[r²SCAN] Sr3CaMg2Se6 (space group C2) (remark: doubtful: the cell and its end members may not have kept one structure): mixing energy relative to Ca2MgSe3 and Sr2MgSe3 in the Immm structure = 4.871 meV/atom
[HSE] SrCaMgSe3 (space group C2/c) (remark: doubtful: it includes the strain energy of another functional's geometry): mixing energy relative to Ca2MgSe3 and Sr2MgSe3 in the Immm structure = 7.009 meV/atom